* BaCuSeF (P4/nmm), on the r2SCAN structure: G₀W₀@HSE06 calculated minimum direct band gap 3.29 eV; vs experimental value: band gap = 3.0 eV (P4/nmm, 298 K, bulk, undoped)
* As2Te2Se (R-3m), electrons: r2SCAN + SOC (remark: The undoped crystal's own electrons and holes change the coefficient by 10 μV/K or more up to 10¹⁸ per cm³ at 600 K and up to 10¹⁹ at 900 K, and the second set's often at heavier doping and lower temperature too. Those values hang on the gap, and on giving electrons and holes the same relaxation time. r2SCAN usually makes a gap too narrow. HSE06 gives these bands a gap of 0.61 eV) peak τ-scaled power factor σS²/τ at 900 K 140 ×10¹⁰ W/(m K² s)